DFT results

1. SiO2 on Si(111), Si atom (bonded to 3 O at 1.61 to 1.66 Å and 1 Si at 2.55 Å; 1.4 Å from the defect's centre; 2.8 Å into the amorphous SiO2 from the interface) at an O vacancy (charge 0; 3.8 Å into the amorphous SiO2 from the interface) in a stack: HSE06 ΔSCF (remark: atoms' shifts narrowly missed their lab check; one small model of the interface; the frozen core made Si's shifts 12% too large in test molecules) defect-induced shift in the Si 2p binding energy of the same atom -0.52 eV
2. nitrided SiO2 on Si0.75Ge0.25(110) strained to Si, mean line of the regular Si atoms inside the amorphous SiO2 in a stack: HSE06 ΔSCF (remark: one small model of the interface; the frozen core made Si's shifts 12% too large in test molecules; includes this model's interface dipole) Si 2p binding energy shift relative to the average inside the Si0.75Ge0.25 layer 3.92 eV
3. (001) silicon with HfO2 over an interlayer of SiO2, Si atom (bonded to 2 O at 1.64 to 1.66 Å and 2 Si at 2.30 to 2.33 Å; bonded to the added O; 0.7 Å into the Si from the Si/SiO2 interface at the channel's upper face) at a Si dangling bond (backed by two Si and one O) with added OH (charge 0; 0.2 Å into the amorphous SiO2 from the Si/SiO2 interface at the channel's upper face) in a stack: HSE06 ΔSCF (remark: atoms' shifts narrowly missed their lab check; one small model of the interface; the frozen core made Si's shifts 12% too large in test molecules) defect-induced shift in the Si 2p binding energy of the same atom 0.51 eV
4. SiO2/4H-SiC(11-20), Si atom (bonded to 1 F at 1.59 Å and 3 C at 1.81 to 1.89 Å; bonded to the added F; 0.8 Å into the 4H-SiC from the interface) at a Si dangling bond (backed by three C) with added F (charge 0; 0.2 Å into the 4H-SiC from the interface) in a stack: HSE06 ΔSCF (remark: atoms' shifts narrowly missed their lab check; one small model of the interface; the frozen core made Si's shifts 12% too large in test molecules) defect-induced shift in the Si 2p binding energy of the same atom 0.86 eV
5. sinoite (disilicon dinitride oxide), oxygen vacancy (VO), charge 0, atom: Si with 3 N at 1.75 to 1.76 Å, 1.4 Å from the defect: HSE06 ΔSCF on r2SCAN geometries (remark: such values missed their lab check; the frozen core may make Si's shifts 10 to 20% too large) Si 2p BE shift vs. pristine crystal -0.42 eV
6. germanium-I, arsenic at a substitutional site complexed with silicon at a substitutional site (AsGe–SiGe), at the measured lattice, charge +1, atom: Si with 3 Ge at 2.41 Å and 1 As at 2.43 Å, part of the defect: PBEsol ΔSCF on r2SCAN geometries (remark: such values missed their lab check; one k-point can split like atoms by about 0.3 eV; the frozen core may make Si's shifts 10 to 20% too large) Si 2p core-level binding energy shift relative to substitutional Si on the Ge site in charge state 0 0.53 eV
7. β-trisilicon tetranitride, carbon incorporated on the nitrogen sublattice complexed with oxygen at an interstitial site (C_N–O_i), charge +1, on the N site with 3 Si at 1.73 Å, atom: Si with 1 O at 1.62 Å and 3 N at 1.67 to 1.70 Å, 1.6 Å from the defect: r2SCAN ΔSCF (remark: such values missed their lab check; the frozen core may make Si's shifts 10 to 20% too large) Si 2p BE shift vs. pristine crystal 0.88 eV, initial-state component of the silicon 2p XPS chemical shift, referenced to the defect-free host 0.83 eV, screening contribution to the Si 2p binding-energy shift with respect to the pristine crystal 0.05 eV
8. c-elemental silicon, chlorine at an interstitial site (Cl_i), charge +1, atom: Si with 1 Cl at 2.14 Å and 3 Si at 2.31 to 2.37 Å, 2.1 Å from the defect: HSE06 ΔSCF on r2SCAN geometries (remark: such values missed their lab check; one k-point can split like atoms by about 0.3 eV; the frozen core may make Si's shifts 10 to 20% too large) Si 2p BE shift vs. pristine crystal 1.11 eV